magnesium thioaluminate [#62], (010)-plane biaxial strain: +1.5%
functional: PET-OMat-S+D3(BJ) (machine-learned potential)
total energy per atom referenced to zero strain: 3.854 meV per atom
average of the two in-plane principal stresses (tension taken as positive): 2.189 GPa